Calculated properties

Crystal & System & Method & Remark & Result \\
\hline
polar orthorhombic (Pca21) HfO2 with Al on 3.12% of the cation sites and V on 3.12% of the cation sites & stress-free, one quasi-random Hf30AlVO64 cell, single domain, axis 1 the long one and 3 along the polarization as counted from fluorite & r²SCAN+rVV10 & not checked against measurements & elastic constant C11 332 GPa; elastic constant C22 393 GPa; elastic constant C33 397 GPa; elastic constant C23 128 GPa; elastic constant C13 97 GPa; elastic constant C12 125 GPa \\
wurtzite-structure AlN with 27.1% of its cation sites occupied by Sc & (0001) film, 0% epitaxial strain, one Al35Sc13N48 SQS supercell, single-domain state & DFT-LDA & not checked against measurements & elastic constant C11 323 GPa; elastic constant C12 155 GPa; elastic constant C13 138 GPa; elastic constant C33 222 GPa; elastic constant C44 102 GPa \\
Al,Si-codoped polar orthorhombic (Pca2_1) Hf0.5Zr0.5O2 with Al on 6.25% and Si on 3.12% of the cation sites and compensating vacancies on 1.56% of the O sites & zero external stress, one Zr15Hf14Al2SiO63 SQS supercell, one domain, index 1 for the long axis and 3 for the polar axis, pointing along P relative to fluorite & r2SCAN meta-GGA & not checked against measurements; the polar phase is strongly distorted & elastic constant C11 272 GPa; elastic constant C22 386 GPa; elastic constant C33 390 GPa; elastic constant C23 135 GPa; elastic constant C13 79 GPa; elastic constant C12 112 GPa \\
cation-codoped polar orthorhombic Hf0.5Zr0.5O2 containing La (6.25% of cation sites) and Ta (6.25% of cation sites) & (001) film with εxx = εyy = 0% in the film plane, one quasirandom Hf14Zr14La2Ta2O64 supercell, monodomain, index 1 for the long axis, index 3 for the polarization direction relative to fluorite & DFT (PBEsol) & not checked against measurements & elastic constant C11 345 GPa; elastic constant C22 375 GPa; elastic constant C33 360 GPa; elastic constant C23 131 GPa; elastic constant C13 112 GPa; elastic constant C12 142 GPa \\
Gd,Ga-codoped polar orthorhombic (Pca2_1) ZrO2 with Gd on 3.12% and Ga on 3.12% of the cation sites and compensating vacancies on 1.56% of the O sites & zero external stress, one Zr30GdGaO63 SQS supercell, one domain, index 1 for the long axis and 3 for the polar axis, pointing along P relative to fluorite & HSE06 hybrid DFT & not checked against measurements & elastic constant C11 317 GPa; elastic constant C22 395 GPa; elastic constant C33 394 GPa; elastic constant C23 132 GPa; elastic constant C13 97 GPa; elastic constant C12 130 GPa \\
wurtzite AlN with B on 16.7% of the cation sites and Lu on 16.7% of the cation sites & stress-free, one quasi-random Al32B8Lu8N48 cell, single domain & DFT (PBEsol) & not checked against measurements & elastic constant C11 287 GPa; elastic constant C12 130 GPa; elastic constant C13 108 GPa; elastic constant C33 237 GPa; elastic constant C44 95 GPa \\
wurtzite AlN with Be on 8.33% of the cation sites and Ti on 8.33% of the cation sites & stress-free, one quasi-random Al40Be4Ti4N48 cell, single domain & HSE06 hybrid DFT & not checked against measurements & elastic constant C11 382 GPa; elastic constant C12 142 GPa; elastic constant C13 119 GPa; elastic constant C33 328 GPa; elastic constant C44 116 GPa \\
wurtzite AlN co-doped with Mg (8.33% of cation sites) and Ti (8.33% of cation sites) & single-domain, fully relaxed Al40Mg4Ti4N48 supercell, one special quasi-random structure & DFT-LDA & not checked against measurements & elastic constant C11 358 GPa; elastic constant C12 147 GPa; elastic constant C13 122 GPa; elastic constant C33 296 GPa; elastic constant C44 106 GPa \\
aluminum-doped ZrO2 in the polar Pca2_1 phase, Al on 6.25% of cation sites with compensating V_O on 1.56% of O sites & (001) film with εxx = εyy = -3% in the film plane, one quasirandom Zr30Al2O63 supercell, monodomain, index 1 for the long axis, index 3 for the polarization direction relative to fluorite & r2SCAN meta-GGA & not checked against measurements & elastic constant C11 409 GPa; elastic constant C22 400 GPa; elastic constant C33 431 GPa; elastic constant C23 160 GPa; elastic constant C13 125 GPa; elastic constant C12 195 GPa \\
polar orthorhombic (Pca21) ZrO2 with La on 12.5% of the cation sites, Ge on 6.25% of the cation sites and compensating vacancies on 3.12% of the O sites & stress-free, one quasi-random Zr26La4Ge2O62 cell, single domain, axis 1 the long one and 3 along the polarization as counted from fluorite & r²SCAN+rVV10 & not checked against measurements; the polar phase is strongly distorted; a more distorted form of the stress-free polar phase is lower & elastic constant C11 240 GPa; elastic constant C22 330 GPa; elastic constant C33 326 GPa; elastic constant C23 120 GPa; elastic constant C13 85 GPa; elastic constant C12 110 GPa \\
Pca2₁ Hf0.5Zr0.5O2 with 12.5% Te on the cation sites & zero external stress, one Hf14Zr14Te4O64 SQS supercell, one domain, index 1 for the long axis and 3 for the polar axis, pointing along P relative to fluorite & r²SCAN+rVV10 & not checked against measurements & elastic constant C11 357 GPa; elastic constant C22 349 GPa; elastic constant C33 352 GPa; elastic constant C23 123 GPa; elastic constant C13 114 GPa; elastic constant C12 154 GPa \\
polar orthorhombic Hf0.5Zr0.5O2 (Pca2₁) with N on 3.12% of anion sites, charge-compensated by vacancies on 1.56% of O sites & (001) film with εxx = εyy = 0% in the film plane, one quasirandom Hf16Zr16O61N2 supercell, monodomain, index 1 for the long axis, index 3 for the polarization direction relative to fluorite & DFT-LDA & not checked against measurements & elastic constant C11 413 GPa; elastic constant C22 402 GPa; elastic constant C33 401 GPa; elastic constant C23 142 GPa; elastic constant C13 135 GPa; elastic constant C12 170 GPa \\